[rVV10] AlPSe3 (space group C2/m): enthalpy of formation = -0.34 eV per atom
[r²SCAN] CuAuIn (space group Imma): enthalpy of formation = -0.10 eV per atom